When the point defect Ta$_{i}$ in baddeleyite-type HfO$_{2}$ (total magnetization (μB): 0 for q = +1, 1 for q = 0) is calculated with HISS (remark: a lower electronic state was found; such values missed their lab check), the relaxation energy (charge +1, from the geometry of charge 0) is 0.91 eV, the Huang Rhys factor (charge +1, from the geometry of charge 0) is 33, the effective phonon energy (charge +1, along the +1/0 configuration coordinate) is 21 meV, the relaxation energy (charge 0, from the geometry of charge +1) is 1.39 eV, the Huang Rhys factor (charge 0, from the geometry of charge +1) is 47 and the effective phonon energy (charge 0, along the +1/0 configuration coordinate) is 25 meV.